- 3C-SiC (F$\bar{4}$3m, cubic), Au-on-Si substitution, 3C polytype, charge +2, spin 1/2, about C3v symmetry, nucleus: Si with 4 C at 1.88 to 1.89 Å, 3.43 Å from the atom with the most spin, mean of 3 alike: HSE06 (remark: the isotropic part lacks core polarization) isotropic part of the ²⁹Si hyperfine tensor 2.55 MHz, A$_{dip}$(²⁹Si) (A∥ = A$_{iso}$ + 2A_dip) -0.24 MHz
- diamond cubic Si (Fd-3m), In on Si's site next to Se on Si's site, charge 0, spin 1/2, about C3v symmetry, nucleus: Si with 4 Si at 2.35 to 2.36 Å, 5.82 Å from the atom with the most spin, mean of 6 alike: r2SCAN on HSE06 geometries (remark: probably depends on the cell's size; the isotropic part lacks core polarization) isotropic part of the ²⁹Si hyperfine tensor -19.4 MHz, A$_{dip}$(²⁹Si) (A∥ = A$_{iso}$ + 2A_dip) -0.59 MHz